the reaction AlH2(EtCp)* → AlH(EtCp)* + H* on Al-terminated RuAl(100) | r²SCAN+rVV10//rev-vdW-DF2 (remark: the same calculation in rev-vdW-DF2 missed its lab check) | activation barrier from the adsorbed reactant: 1.29 eV | energy of the transition state relative to the gas-phase reactant: -1.56 eV
OH⁻-induced splitting of Sc(OH)F(H$_{2}$O)-OSc(OH)$_{2}$(H$_{2}$O) (Sc$_{2}$O$_{3}$ model cluster) at its Sc–O bond under aqueous conditions, 3 further explicit waters, etchant at 1 mol/L, hydrolysis | ωB97M-V/SMD//B3LYP-D4 (remark: this method missed its lab check; the metal has fewer neighbors than in many solids, so may react far more easily than its film; the metal may hold too few waters; ωB97M-V's barriers on metals are below measured ones; forms with a further bridge, which can be much lower, were left out) | gas-phase electronic part of the Gibbs energy barrier at 25 °C: 12.0 kJ/mol | continuum solvation part of the Gibbs energy barrier at 25 °C: 29.7 kJ/mol | zero-point part of the Gibbs energy barrier at 25 °C: 1.8 kJ/mol | thermal enthalpy part of the Gibbs energy barrier at 25 °C: -3.8 kJ/mol | entropic (-TΔS) part of the Gibbs energy barrier at 25 °C: 7.1 kJ/mol
fluorinated β-Ga2O3(010), with 2.9 terminal F and 8.7 bridging F per nm², etch step HBr(g) → Br (on 1 Ga) + H (on 1 O) (HBr splitting its H-Br bond, starting over Ga and O), 1.37 nm² cell | transition-state theory on RPBE//r²SCAN+rVV10 (remark: not checked against measurements; the surface is metastable, as it has a lower form) | log10 of the rate of crossing the barrier in s⁻¹ (from the gas at 1 Torr, per free site, 250 °C): -2.8 | log10 of the rate of crossing the barrier in s⁻¹ (from the gas at 1 Torr, per free site, 600 °C): -0.6
Mo(C$_{6}$H$_{6}$)$_{2}$ over Ru(0001) partly covered by a (2×2) O adlayer of one-quarter monolayer in hcp threefold hollows, coverage 0.99 per nm², intact | r²SCAN+rVV10 (remark: at best metastable, as a reacted form is lower in r2SCAN+rVV10) | net Bader charge on the adsorbate: 0.47 e | work function change on adsorption: -2.35 eV | magnitude of the adsorbate's Hirshfeld spin moment: 0.52 μB
Si-O bond breaking (Sn silicate cluster: Si(OH)$_{3}$-OSn(OH)$_{3}$, etching species: OH⁻, solvent: water), 3 further explicit waters, etchant at 1 mol/L, associative path | r²SCAN-D4/SMD//B3LYP-D4 (remark: this method missed its lab check; the change with temperature is unreliable; the metal has fewer neighbors than in many solids, so may react far more easily than its film; the metal may hold too few waters; forms with a further bridge, which can be much lower, were left out) | log10 of the Eyring rate per bond in s⁻¹ (80 °C, 1 mol/L of etchant): -0.2
Co(iPr-amd) adsorbed on Al/Co-terminated CoAl(110), iPr-amd: N,N'-diisopropylacetamidinate | rev-vdW-DF2 (remark: the program warned about an electronic state) | net Bader charge on the adsorbate: -0.77 e | work function change on adsorption (one adsorbate per 1.6 nm²): -1.19 eV | highest harmonic wavenumber of the adsorbate: 3060 cm-1
gaseous RuF5, name: ruthenium pentafluoride | PBE0-D3(BJ)//ωB97X-D3(BJ) (remark: not checked against measurements) | vertical ionization energy: 12.85 eV | adiabatic ionization energy: 12.14 eV | vertical electron affinity: 3.90 eV
α-cristobalite SiO$_{2}$(101) with an initial single-silanol density of 4.9 nm⁻², following HF adsorption at 0.6 nm⁻², reaction HF(g) → HF(surface, split or whole), 1.63 nm² cell | RPA@PBEsol//r²SCAN+rVV10 (remark: not checked against measurements) | mean reaction energy (from zero up to this coverage): -0.92 eV
a-InZnO (In:Zn = 5:1), O atom (bonded to 3 In and 1 Zn at 1.92 to 2.50 Å), defect-free, quenched sample 2 | LAK on r²SCAN geometries (remark: such values missed their lab check; a learned potential made the glass) | quadrupole coupling C_Q of ¹⁷O: -1.45 MHz
the gas-phase dissociative electron attachment e⁻ + BH2(OMe) → BH2⁻ + OCH3 | ωB97M-V//ωB97X-D3(BJ) (remark: not checked against measurements; a ground state's spin is unsure) | thermochemical threshold energy at 0 K: 5.74 eV
amorphous In-Ga-Zn oxide (In:Ga:Zn = 4:2:3), Zn atom (bonded to 4 O at 1.90 to 2.35 Å), defect-free, quenched sample 4 | HSE06 on r²SCAN geometries (remark: such values missed their lab check; a learned potential made the glass) | quadrupole coupling C_Q of ⁶⁷Zn: 31.0 MHz
unsupported 6-cation-layer ZrO$_{2}$ (010) slab cleaved from the antipolar Pbca phase, indexed on a 10.1 × 5.3 × 5.1 Å cell, at +1.5% biaxial strain, bare | LDA on r²SCAN+rVV10 geometries (remark: not checked against measurements) | surface energy (mean of both faces, relative to the equally strained crystal): 1.7 J/m2 | energy relative to the bulk monoclinic (P21/c) phase without strain: 524.7 meV per cation | energy of the equally strained crystal that it was cut from relative to the bulk monoclinic (P21/c) phase without strain: 67.7 meV per cation | magnitude of the difference between its faces' vacuum levels: 0.00 eV
the reaction AlBrCl* → AlCl* + Br* on Al/Sc-terminated Al3Sc(111) | rev-vdW-DF2 (remark: this method puts whole depositions too far uphill) | reaction energy (each species adsorbed separately): -0.15 eV
bare Si(100), with buckled dimers (p(2×2)), O atom (bonded to C; 4.2 Å above the adsorbate-free surface's top heavy atom; one of 3 alike) of intact adsorbed Mo(CO)6, coverage 0.85 per nm² | r²SCAN ΔSCF on r²SCAN+rVV10 geometries (remark: not checked against measurements; at best metastable, as a reacted form is lower) | initial-state part of the O 1s shift (relative to O bonded to C in gaseous hexacarbonylmolybdenum): 0.18 eV
dissociation of adsorbed NH into adsorbed H and N on NH-covered Mo(110) (precoverage 7.1 nm⁻²), 1.12 nm² cell | rev-vdW-DF2 (remark: not checked against measurements; the layer rearranges into a higher form than its reference, and a lower one may exist; the layer has a lower arrangement that the search missed; the search may have missed a lower arrangement of the layer) | reaction energy (each species adsorbed separately): -0.33 eV
the gas-phase dissociative ionization e⁻ + TeCl(NMe2) → Te(NMe2) + Cl⁺ + 2 e⁻ | ωB97M-V//ωB97X-D3(BJ) (remark: not checked against measurements) | thermochemical threshold energy at 0 K: 15.73 eV
amorphous InGaZnO$_{4}$ quenched at 3 K/ps, Ga atom (neighbours O at 1.82, 1.83, 1.88 and 1.88 Å; nearest metal Ga at 3.00 Å), defect-free, quenched sample 4 | LAK ΔSCF on r²SCAN geometries (remark: not checked against measurements; a learned potential made the glass) | core-level Ga 2p binding-energy shift (relative to its element's mean in the defect-free film): 0.06 eV
gas-phase dissociation GeCl2(py)⁻ → GeCl(py) + Cl⁻, py: pyridine | ωB97M-V//ωB97X-D3(BJ) (remark: not checked against measurements) | dissociation energy at 0 K: 1.59 eV
zinc-blende SiC (3C, F-43m) with 6.25% Al substitution on the Si sublattice (3.0×10²¹ dopants/cm³), periodic array of neutral dopants, at the undoped r2SCAN lattice, no spin-orbit coupling | LAK on r²SCAN geometries (remark: the same calculation in HSE06 missed its lab check) | optical effective mass of the holes: 0.789 m_e | unscreened plasma energy: 2.30 eV
gas-phase EI fragmentation pathway SiHBr$_{2}$I + e⁻ → SiBr$_{2}$I + H⁺ + 2e⁻ | B2GP-PLYP-D3(BJ)//ωB97X-D3(BJ) (remark: not checked against measurements) | thermochemical threshold energy at 0 K: 17.12 eV
an N dangling bond (backed by three Ga) near the interface of SiO2 on GaN(1-100), 1.0 Å into the GaN from interface 1 | HSE (remark: one site in one model) | net spin moment (charge state 0): 1 μB | length of the N atom's shortest bond, to Ga (charge state 0): 1.917 Å | intrinsic atomic orbital (IAO) charge of the N atom (charge state 0): -0.57 e | largest Hirshfeld spin of one atom, on N (charge state 0): 0.78 μB
an isolated pair of neutral Ar and Cu atoms, lowest electronic state found, the interaction energy over the bare nuclei's repulsion | scalar-relativistic r²SCAN (remark: not checked against measurements) | screening function (0.2 Å apart): 0.261 | screening function (0.25 Å apart): 0.203 | screening function (0.3 Å apart): 0.157 | screening function (0.35 Å apart): 0.123 | screening function (0.4 Å apart): 0.0984 | screening function (0.45 Å apart): 0.0807
F⁻ + ZrF$_{3}$(C$_{2}$H$_{4}$)⁺ ion-pair channel of gas-phase ZrF$_{4}$(C$_{2}$H$_{4}$) under electron impact | ωB97M-V//ωB97X-D3(BJ) (remark: not checked against measurements) | thermochemical threshold energy at 0 K: 9.75 eV
BN in F-43m, interstitial N, charge 0, spin 1/2, about D2 symmetry, nucleus: B with 4 N at 1.54 to 1.58 Å, 2.5 Å from the atom with the most spin, mean of 4 alike | HSE (remark: in a test radical the isotropic part was over 25% off the all-electron value) | principal ¹¹B hyperfine value (smallest in size): -0.22 MHz | principal ¹¹B hyperfine value (middle in size): -0.54 MHz | principal ¹¹B hyperfine value (largest in size): 2.38 MHz | core-polarization part of the isotropic ¹¹B hyperfine coupling: 0.08 MHz